First-principles data

Q: What does AK13 give for a Ga dopant on a Cd site in SnCr2CdO6 (space group No. 146) (1 in every 4 substituted)?
A: The net spin moment of the cell is 25 μB and the largest spin moment on one atom is 3.133 μB.

Task: estimate the r2SCAN meta-GGA result for a Ge dopant on a Ni site in NiBa3O4 (space group No. 167) (1 in every 4 substituted).
Answer: net spin moment of the cell 6 μB and largest spin moment on one atom 1.397 μB

Task: estimate the GGA-PBEsol result for Bi substituting for Mn in Sc2Mn2O7 (space group Fd-3m) (1 in 8).
Answer: net spin moment of the cell 20 μB and largest spin moment on one atom 2.597 μB

Task: estimate the GGA-PBEsol result for the neutral Ca vacancy in CaRb4Br6 (space group No. 167) (44-atom host supercell).
Answer: net spin moment of the cell 2 μB and largest spin moment on one atom 0.144 μB

Q: What does MVS give for a neutral Rb-on-La antisite in Rb2LaBiSe4 (space group P2/m) (32-atom cell) (remark: doubtful: the moment doesn't fit the electron count, so bands are partly filled on this k-mesh)?
A: The net spin moment of the cell is 1.463 μB and the largest spin moment on one atom is 0.064 μB.

Task: estimate the HSE06 hybrid DFT result for a Se dopant on a S site (next to 1 Cr and 2 Sb) in Sb2CrS6 (space group No. 2) (1 in every 24 substituted).
Answer: net spin moment of the cell 9.319 μB and largest spin moment on one atom 3.008 μB

Task: estimate the GGA-PBEsol result for Ga substituting for Mg (site 2 of 2) in beta-MgMoO4 (space group C2/m) (25% Ga).
Answer: net spin moment of the cell 0.985 μB

Q: What does HSE06 hybrid DFT give for a S dopant on an As site (site 1 of 2) in Al7InP6As2 (space group No. 8) (1 in every 4 substituted) (remark: doubtful)?
A: The net spin moment of the cell is 0.000 μB and the largest spin moment on one atom is 0.000 μB.

Task: estimate the r2SCAN meta-GGA result for Ba substituting for K (site 2 of 2) in K2PbHgCl6 (space group R3) (1 in 6).
Answer: net spin moment of the cell 1 μB and largest spin moment on one atom 0.412 μB

Task: estimate the GGA-PBEsol result for a neutral Se-on-Mo antisite defect in ordered W0.5Mo0.5Se2 (space group No. 160) (24-atom host supercell) (remark: doubtful: the moment doesn't fit the electron count, so bands are partly filled on this k-mesh).
Answer: net spin moment of the cell 0.625 μB and largest spin moment on one atom 0.265 μB

Task: estimate the r2SCAN0 result for the neutral H vacancy in BiGaRbH (space group No. 156) (36-atom host supercell).
Answer: net spin moment of the cell 1 μB and largest spin moment on one atom 0.167 μB

Task: estimate the r2SCAN+rVV10 result for the neutral In vacancy (site 3 of 7) in In7PAs4Sb2 (space group No. 160) (42-atom host supercell) (remark: doubtful).
Answer: net spin moment of the cell 0.000 μB and largest spin moment on one atom 0.000 μB